Calculated properties

crystal, symmetry, theory, slope of ln(magnetic moment) vs. ln(volume), bulk modulus B [GPa]
Co2ZnAl3, P4/mmm, r2SCAN, 1.43, 139
TiNbGe, P4/nmm, r2SCAN, 2.91, 162